Task: estimate the DFT (r2SCAN) result for the (100) face of iron monosilicide (FeSi) (space group No. 14).
Answer: E_vac − EF 5.01 eV

Q: What does r2SCAN+rVV10 give for La₂FeTe₄ (space group No. 2)?
A: The formation energy per atom is -1.27 eV atom⁻¹.

Task: estimate the r2SCAN+rVV10 result for Pd₂CdPb (111) (space group No. 225).
Answer: surface formation energy 1.17 J/m2

Q: What does DFT (r2SCAN) give for BaLa₃Y₂ScHfO₁₂ (space group No. 4)?
A: The bulk modulus K is 153 GPa.

Q: What does r2SCAN+U give for Ni₅PtO₈ (space group No. 71)?
A: The volume per atom is 10.4 Å^3/atom.

Task: estimate the r2SCAN+rVV10 result for K4Mg2OsTaO6F6 (space group I4/mmm).
Answer: energy relative to the most stable decomposition products 17 meV per atom and total density of states (TDOS) at EF 0.00 per eV per atom

Q: What does r2SCAN+rVV10 give for CrSn₃P₄ (space group No. 12)?
A: The volume per atom is 22.1 Å^3/atom.

Task: estimate the diffusion Monte Carlo on cohesion (with LDA's fixed nodes) result for Si(SeO₃)₂ (space group No. 186).
Answer: DMC cohesive energy 4.06 eV atom⁻¹

Task: estimate the DFT (r2SCAN) result for Sc₂MoN₄ (space group No. 186).
Answer: calculated band gap 1.97 eV

Q: What does DFT (r2SCAN) give for CsRuClO₆ (space group No. 2)?
A: The formation energy per atom is -0.86 eV atom⁻¹.

Q: What does DFT (r2SCAN) give for BaLa5Ga3 (space group Pmc21)?
A: The volume per atom is 32.7 Å^3/atom.

Task: estimate the hybrid DFT (HSE06) result for H₆B₈O₁₅ (space group No. 7).
Answer: calculated band gap 9.57 eV

Task: estimate the r2SCAN+rVV10 result for Na₄PdPtTe₄ (space group No. 26).
Answer: density ρ 5.60 g/cm³, energy relative to the most stable decomposition products 38 meV per atom and cohesive energy 3.30 eV atom⁻¹

Task: estimate the DFT (r2SCAN) result for Al₃NbO₆ (space group No. 1).
Answer: formation energy per atom -3.07 eV atom⁻¹

Q: What does DFT (r2SCAN) give for Ca₃IrO₅ (space group No. 62)?
A: The formation energy per atom is -2.45 eV atom⁻¹.

Task: estimate the DFT (r2SCAN) result for SrY2BiSe6 (space group P-1).
Answer: volume per atom 30.9 Å^3/atom